[one-shot HSE06 on r2SCAN+rVV10 orbitals and geometries] freestanding Hf0.5Zr0.5O2 membrane with (010) faces and 6 cation layers, derived from the polar oIII polymorph (Pca2_1), polar axis c, Hf and Zr in alternate planes, 2×1 cell, bare, doped with 1 Sr for Hf and 1 O vacancy per 53 Å² cell, dopants in the second cation layer (remark: not checked against measurements): solution energy (taking up rock-salt SrO and giving off monoclinic HfO2) = 0.013 eV per Sr